Formula; Symmetry; System; Functional; Work function [eV]
CaPt2GeSi; P4/nmm; (100) surface plane, film 12.7 angstroms in thickness; vdW-DF3-opt2; 4.24